Simulation summary

| Formula | Space group | Case | Method | Remark | Result |
|---|---|---|---|---|---|
| InAl3As4 | P-43m | Sc on Al's site, an ordered alloy | DFT-r2SCAN | - | Bader charge of the Sc atom in charge state 0 1.70 e |
| hexacoordinate site on the (100) face of ScF3 | - | top Sc atom (originally bonded to 6 F) carrying 1 HCOO (the surface has 1 F fewer), 1.62 nm² cell | r2SCAN+rVV10 | - | atoms-in-molecules (AIM) Bader charge of Sc 2.27 e; Q_Bader(ligands, total) -0.69 e; outward displacement of the Sc atom -0.20 angstrom; shortest scandium–surface bond length 2.00 angstrom; residual coordination number of the Sc atom to the surface 5 |
| bare bixbyite Sc2O3(111) | - | top Sc atom (originally bonded to 5 O) carrying 2 hfac (the surface has 2 H on its O atoms), 1.67 nm² cell | r2SCAN+rVV10 | a state may be metastable | atoms-in-molecules (AIM) Bader charge of Sc 2.09 e; Q_Bader(ligands, total) -1.70 e; outward displacement of the Sc atom 0.11 angstrom; shortest scandium–surface bond length 1.96 angstrom; residual coordination number of the Sc atom to the surface 4 |